{"formula": "tetragonal BaPbTiNbO6", "sg": "I4/mmm, no. 139", "xc": "DFT (PBEsol)", "mean atomic volume [A^3/atom]": 13}
{"formula": "AgCu2GaS4", "sg": "Pmn21", "case": "-3% uniaxial strain along [001]", "xc": "hybrid DFT (HSE06)", "computed bandgap [eV]": 0.0}
{"formula": "monoclinic palladium germanide (PdGe2)", "sg": "C2/m, no. 12", "xc": "PET-OMat-S (machine-learned potential)", "formation energy from the elements [eV per atom]": -0.2}
{"formula": "K2VBr6", "sg": "Fm-3m", "case": "spins alternating (111) planes", "xc": "hybrid DFT (HSE06)", "net spin moment [Bohr magnetons per atom]": 0.0}
{"formula": "tetragonal Ba4Rh2Au2CN", "sg": "I4/mmm, no. 139", "xc": "DFT (r2SCAN)", "bulk modulus K [GPa]": 62}
{"formula": "orthorhombic zirconium telluride (ZrTe5)", "sg": "Cmcm, no. 63", "case": "+2.25% shear strain between [001] and [010]", "xc": "SCAN+rVV10", "strain energy [meV per atom]": 0.055, "tangential stress [GPa]": 0.014}
{"formula": "orthorhombic hafnium niobium oxide (Hf3NbO8)", "sg": "Cmmm, no. 65", "case": "+4.5% uniaxial strain along [010], other dimensions held", "xc": "PBEsol+DMFT", "largest paramagnetic-state d-shell local moment at long times [μB]": 0.943, "largest instantaneous d-shell magnetic moment [μB]": 1.483}
{"formula": "double perovskite La2ZnIrO6", "xc": "DFT (PBEsol)", "mean atomic volume [A^3/atom]": 12}